First-principles data

| Compound | Space group | Method | Result |
|---|---|---|---|
| AgMn3O2F6 | P21/c | PBE+U | E$_{form}$ -2.28 eV/atom |
| Li3Ag2 | P4/mmm | PBE | D(E) averaged from about 0.2 eV below to about 0.2 eV above E$_F$ 0.321 states/eV per atom |